Cs4Rb2SbBi (space group P-6m2), substitutional strontium on the cesium site (next to 1 Bi, 4 Cs, 3 Rb and 3 Sb), on 1 of 16 sublattice sites / r2SCAN / substitution energy 0.3 eV
V4Co4SiGe3 (space group P-43m) / PBEsol / bulk modulus 199 GPa